First-principles data

Li-Pd-Ni compound LiPd2Ni9 in No. 164, with the lattice vectors of LiPd2Cu9 by r2SCAN -> ⟨d_NN⟩ 2.562 Å, mean distance between the nickel site and the 12 closest atoms 2.582 Å
Ta-V-W compound TaVW2 in No. 44, with the lattice vectors of TaNbW2 by r2SCAN -> ⟨d_NN⟩ 2.762 Å, mean distance between the vanadium site and the 14 closest atoms 2.983 Å
Pt2B in P63/mmc, +2.25% shear strain between [0001] and [11-20] by r2SCAN -> ⟨d_NN⟩ 2.168 Å, minimum distance from Pt to its nearest neighbors 2.168 Å, maximum first-shell bond length around platinum 2.199 Å
Pt-Cd compound Pt2Cd in No. 164, with the lattice vectors of Pt2Ag by r2SCAN -> ⟨d_NN⟩ 2.773 Å, mean distance between the cadmium site and the 12 closest atoms 2.808 Å
TiW2O8 (titanium tungsten oxide) in No. 12 by rVV10 -> ⟨d_NN⟩ 1.820 Å, a 9.294 Å, length of lattice vector b 5.912 Å, cell angle beta (conventional cell) 95.50 degrees, mean distance between the titanium site and the 6 closest atoms 1.961 Å
PtPdGeSi in No. 31, with the lattice vectors of PtNiGeSi by r2SCAN -> ⟨d_NN⟩ 2.404 Å, mean distance between the palladium site and the 10 closest atoms 2.626 Å
FrCs3Br4 (francium cesium bromide) in No. 65, under biaxial strain of -2.25% in the (010) plane, other dimensions fixed by r2SCAN -> ⟨d_NN⟩ 3.587 Å, minimum distance from Fr to its nearest neighbors 3.628 Å, maximum first-shell bond length around francium 3.709 Å
HgZnSe2 (mercury zinc selenide) in No. 156, with the lattice vectors of HgZnS2 by HSE06 -> ⟨d_NN⟩ 2.426 Å, mean distance between the selenium site and the 4 closest atoms 2.464 Å